Simulation summary

formula & symmetry & system & method & remark & result \\
\hline
ordered NaCl$_{0.8}$Br$_{0.2}$ & R$\bar{3}$m, rhombohedral & biaxial ε$_∥$ = -1.2%, (0001) plane & DFT-LDA & - & conduction-band effective mass 0.36 mₑ \\
B6N5As & R32 & - & GFN1-xTB (tight binding) & - & lowest Γ-point phonon frequency excluding acoustic modes (imaginary reported as negative) -208.4 cm^-1 \\
Ga2NP & P3m1 & - & MACE-MPA-0+D3(BJ) (machine-learned potential) & - & atomic volume 15.5 Å³/atom \\
As$_2$EuPdPt & P4/nmm, tetragonal & biaxial ε$_∥$ = -1.5%, (001) plane & GGA-PBE & doubtful: the k-mesh, or the interpolation on it, may be too coarse & density of electronic states g(E) within roughly 0.2 eV on either side of the Fermi level 0.968 states/eV per atom; spin polarization P close to the Fermi level 54.47 % \\